r2SCAN+rVV10 predicts that SrCa$_3$O$_6$ (001) (No. 129) (remark: the crystal distorts in a learned potential) has a semilocal IP of 5.27 eV and an EA (semi-local DFT) of 2.00 eV.

r²SCAN gives Al$_{20}$Ga$_6$NiNa$_2$O$_{41}$ (No. 12) a formation energy from the elements of -2.9 eV per atom.